Cs3CoS3 in P63/m was studied in DFT-r2SCAN, where its density equals 3.20 g/cc and its atomisation energy per atom equals 3.28 eV per atom.

Within r2SCAN+D4, rhombohedral Ir₃LuTe₆ in R3̄ is found to have a mean atomic volume of 25.8 Å^3/atom.